First-principles data

DFT-HSE06 run on 4H-GeC (P63mc), -2% biaxial strain in the (0001) plane finished: calculated band gap = 3.04 eV
r2SCAN+rVV10 run on Cu2PI (P-6m2) finished: calculated band gap = 0.00 eV